Calculated properties

[DFT-r2SCAN] crystalline Ir on top of a-HfSiO4, interfacial oxygen 2 nm⁻² (remark: a learned potential made the glass; this method failed its lab check): effective metal work function = 5.730 eV